Calculated properties

## Sc$_{3}$InN$_{4}$ [Fmmm, #69], neutral nitrogen vacancy (site 1 of 3), supercell size: 32 atoms
DFT (PBE) results
calculated largest gap near E$_{F}$: 0.580 eV
calculated E$_{LUMO}$ − E$_{HOMO}$: 0.000 eV